formula; space group; case; functional; remark; result
Al1 Os1; Pm3̄m; isolated [100] nanowire with a diameter of 1.47 nm, made, longitudinal transport at 300 K, one 38-atom Al₁₉Os₁₉ unit per period; RPBE on rescaled r²SCAN geometries; "not checked against measurements; functionals differ widely on its moments"; "ballistic conductance 17.9 G₀; area-specific ballistic conductance G_bal/A 0.795 ×10¹⁵ S/m²; area-normalized ballistic conductance relative to bulk 0.645; (σ/τ)/(σ/τ)_bulk at equal constant τ 0.435; relative contribution of the majority spin channel to the total ballistic conductance 49 %"
titanium disilicide; Cmcm; isolated [100] nanowire with a diameter of 1.04 nm, made, longitudinal transport at 300 K, one 21-atom Ti₇Si₁₄ unit per period; r2SCAN; not checked against measurements; "ballistic conductance 5.43 G₀; area-specific ballistic conductance G_bal/A 0.498 ×10¹⁵ S/m²; area-normalized ballistic conductance relative to bulk 1.38; (σ/τ)/(σ/τ)_bulk at equal constant τ 1.25"